Computed values

We ran SG4 on rhombohedral In₄AlN₄As [R3m] (under uniaxial strain of +2.4% in the [0001] direction) and found that its volume is 16.4 Å³/atom.
When monoclinic Au₇Pd₂In₂ [C2/m] is calculated with r²SCAN, the formation enthalpy is -0.08 eV/atom.
We ran r²SCAN on hexagonal MgAuP [P6₃/mmc] and found that its crystal density is 7.685 g/cm^3, its average nearest-neighbour interatomic distance is 2.609 Å, its a-axis lattice constant is 4.169 Å, its lattice parameter c is 7.243 Å and its average Mg-site bond length (12 nearest neighbors) is 3.012 Å.
When tetragonal TiNi₂Zn [P4/mmm] is calculated with GGA-PBEsol, the frequency of the lowest Γ-point optical mode (negative values denote imaginary frequencies) is 167.5 cm⁻¹.